Computed values

Calculations on the band of the Mo-O stretch of O bonded to Ga and Mo (mixed with the Ga-O stretch of O bonded to Ga and Mo; one mode per cell) at the reacting site after the step O-H* + MoO2Cl2 → O-MoO2Cl* + HCl on (110) face of GaAs whose topmost Ga atoms each carry one OH and whose topmost As atoms each carry one H (1.4 nm² cell) with rev-vdW-DF2 (remark: not checked against measurements; the product may have lower forms) yield an infrared intensity I_⊥ (per cell, field perpendicular to the surface plane) of 150 km/mol. Calculations on N-on-O substitution near the SiO2/polar GaN interfaces (2.0 Å into the amorphous SiO2 from interface 2, the N face, (000-1), of GaN against SiO2, at a site bonded to 1 Ga + 1 Si) with HSE06 (remark: one site in one model; this method missed its lab check) yield a thermodynamic charge-state transition energy (+2/+1) from the valence band top of GaN of 0.72 eV, an E_CBM(GaN) − ε(+2/+1) of 2.49 eV, a (+2/+1) charge transition level above the VBM of amorphous SiO2 of 1.77 eV, a separation between the amorphous SiO2 conduction-band edge and the +2/+1 trap level, E_C − E_t of 5.70 eV, a thermodynamic charge-state transition energy (+1/0) from the valence band top of GaN of 1.51 eV and an E_CBM(GaN) − ε(+1/0) of 1.70 eV.